Calculated properties

1. Ca$_5$O$_4$Se in #12: DFT-r2SCAN average distance from the O site to its 6 nearest neighbors 2.493 angstrom
2. Sc$_6$Ru$_4$FeCo in #123, +1% [100] uniaxial strain: PBEsol+SOC density of states within about 0.4 eV of the Fermi energy 0.889 states/eV per atom, maximum atom-resolved spin moment 1.751 Bohr magnetons, highest atom-resolved orbital moment m$_L$ in absolute value 0.082 Bohr magnetons